{"compound": "Ge-for-Cu substitution at the (101)[010] symmetric tilt grain boundary in the θ phase CuAl2", "system": "most stable site, one solute atom per 0.92 nm²", "method": "DFT (r2SCAN)", "remark": "a lower structure of the clean boundary exists", "nearest Cu neighbour distance from the Ge solute [angstrom]": 2.48, "nearest Al neighbour distance from the Ge solute [angstrom]": 2.56, "germanium solute atomic volume from Voronoi analysis [Å^3]": 14.7}